DFT results

At the RPBE ΔSCF on r2SCAN+rVV10 geometries level, a surface Cu atom (bonded to 9 Cu, and to 2 C and Co of the adsorbate; 0.2 Å above the adsorbate-free surface's top heavy atom) beside intact adsorbed dicobalt hexacarbonyl tert-butylacetylene on bare Cu(111) (coverage 0.67 per nm²) (remark: its lab check passed, but had no case like this; partly dissociated, with a bond stretched by over 18%) shows a Cu 2p3/2 BE (vs. EF, one-point calibration to experiment) of 932.86 eV and an EB(Cu 2p3/2) − EB(substrate Cu 2p3/2) of 0.05 eV.